Calculated properties

| Formula | System | Functional | Lowest zone-centre optic mode frequency (negative when imaginary) [cm-1] |
|---|---|---|---|
| ZrSSe | sheet, +1% biaxial strain in its plane | PET-OMat-S (machine-learned potential) | 91.06 |